According to r²SCAN+rVV10, KHgO in I4/mmm has a heat of formation of -0.96 eV/atom.